Calculated properties

| Formula | System | Theory | Remark | Electron affinity (EA) [eV] |
|---|---|---|---|---|
| TlBr | ultrathin sheet | DFT (LDA) | - | 2.6 |
| ZrTiSnSe6 | ultrathin sheet, biaxial strain ε∥ = +1.2% | DFT-PBEsol | - | 5.4 |
| CrGeTe3 | ultrathin sheet | DFT-PBE | - | 4.6 |
| BiSbSe3 | ultrathin sheet | DFT (LDA) | doubtful | 5.2 |
| Bi2Se3 | sheet | DFT (LDA) | - | 5.3 |
| NiBr2 | ultrathin sheet | DFT-HSE06 | - | 4.0 |
| GeSb2Se2Te2 | ultrathin sheet, +1.5% uniaxial strain along the shortest lattice vector | DFT (LDA) | doubtful | 5.9 |
| MoSSe | ultrathin sheet | HSEsol | doubtful | 4.2 |
| ordered As2S1.5Se1.5 | ultrathin sheet | HSE06@PBE | doubtful | 4.5 |
| ordered GeTe0.5Se0.5 | ultrathin sheet | rSCAN | doubtful | 3.6 |
| SnSSe | sheet | DFT-PBEsol | doubtful | 5.8 |
| Re2Se3S | sheet | DFT-PBE | doubtful | 3.9 |
| In2GaSe3 | ultrathin sheet, +1% uniaxial strain along the shortest lattice vector, other dimensions fixed | HSE06@PBE | - | 3.9 |
| GaTe | ultrathin sheet, biaxial strain ε∥ = +0.75% | DFT-PBE | - | 3.9 |
| Ge2MoCrTe6 | ultrathin sheet, biaxial strain ε∥ = +1% | DFT-PBEsol | - | 4.8 |
| CuF2 | ultrathin sheet | rSCAN | - | 6.5 |
| As2Se3 | ultrathin sheet, +2.4% uniaxial strain along the shortest lattice vector, other dimensions fixed | DFT-PBEsol | - | 4.7 |
| SnPt2S2Te3Se | ultrathin sheet, -2.4% uniaxial strain along the shortest lattice vector | DFT-r2SCAN | doubtful | 4.2 |
| SnSb2Te4 | sheet | DFT (LDA) | - | 4.3 |
| BiSbSe2Te | sheet | DFT-HSE06 | doubtful | 4.6 |
| SnO | ultrathin sheet | DFT (LDA) | - | 2.8 |
| GaS | ultrathin sheet, fixed GaSe cell | PBE+D3 | - | 4.7 |
| ordered Mo0.25W0.75Se2 | ultrathin sheet, fixed MoW3S8 cell | LAK | - | 3.6 |
| Zn2NBr | ultrathin sheet, biaxial strain ε∥ = +1% | DFT (LDA) | - | 3.2 |